Task: estimate the ωB97M-V//ωB97X-D3(BJ) result for gaseous PdOBr (name: bromooxopalladium).
Answer: Pd 4d contribution to the orbital occupied by the extra electron at the optimized anion geometry 51 %, O 2p contribution to the orbital occupied by the extra electron at the optimized anion geometry 21 %, Pd 5s contribution to the orbital occupied by the extra electron at the optimized anion geometry 12 %, fraction of the relaxed anion's excess-electron orbital outside the occupied free-atom shells 12 % and RMS orbital radius of the additional electron in the relaxed negative ion 1.5 angstrom